BaPt2Ge [Pmmn] by DFT-r2SCAN → V/N 24 Å³ per atom
CaMg3Zn3 [P6_3/m] by DFT-r2SCAN → Bader volume averaged over Ca sites 14.0 Å³, Bader volume averaged over Mg sites 10.9 Å³, Bader volume averaged over Zn sites 32.2 Å³
NpBr4F [I4/m] by r2SCAN+rVV10 → electron mass m* in the basal (ab) plane 9.5 m₀, electron effective mass along c 20 m₀
Y2Ni4AuGe3 [P-4m2] by DFT-r2SCAN → Bader volume averaged over Y sites 15.0 Å³, Bader volume averaged over Ni sites 14.5 Å³, Bader volume averaged over Au sites 21.1 Å³, Bader volume averaged over Ge sites 17.8 Å³
Sr3Mg2Cu2Sb4 [P-3m1] by r2SCAN+rVV10 → K0 49 GPa
BaDy2S4 [Pnma] by r2SCAN+rVV10 → G-modulus 36.0 GPa, elastic modulus (E) 91.6 GPa, Poisson's coefficient ν 0.27, mass per unit volume 5.52 g cm⁻³, inverse volume compressibility 66.2 GPa, AU 0.11; vs experiment: density = 5.48 g/cm³ (CaFe2O4 type, X-ray density)
CaPtO3 [P6_322] by DFT-r2SCAN → elastic tensor component C11 135 GPa, elastic tensor component C12 73.7 GPa, elastic tensor component C13 69.5 GPa, elastic tensor component C33 345 GPa, elastic tensor component C44 47.4 GPa
MnFe3Si4 [R3] by DFT-r2SCAN → n(Mn 3d) per atom summed over filled states 6.0, band center ε_3d − EF of occupied Mn states -2.59 eV, n(Fe 3d) per atom summed over filled states 7.1, band center ε_3d − EF of occupied Fe states -2.27 eV, n(Si 3p) per atom summed over filled states 2.9, band center ε_3p − EF of occupied Si states -5.06 eV